Simulation summary

GAM predicts that C14 Laves phase Tc<sub>2</sub>Sc(10-10) (9.0 Å thick) has a work function of 3.4 eV.